Simulation summary

With DFT (r2SCAN), we obtain for Ca₅Cu₂Rh₂O₁₂ (space group P1, no. 1) an elastic constant (C24) of -0.7 GPa, an elastic constant (C25) of -1.6 GPa, an elastic constant (C26) of 3.9 GPa, an elastic constant (C34) of -2.9 GPa, an elastic constant (C35) of 3.7 GPa and an elastic constant (C36) of 15.1 GPa.

Calculations on CuIrTe₄ (space group C2/m, no. 12) with r2SCAN+rVV10 yield an elastic constant (C11) of 88.6 GPa, an elastic constant (C12) of 51.8 GPa, an elastic constant (C13) of 24.2 GPa, an elastic constant (C22) of 113 GPa, an elastic constant (C23) of 19.3 GPa and an elastic constant (C33) of 109 GPa.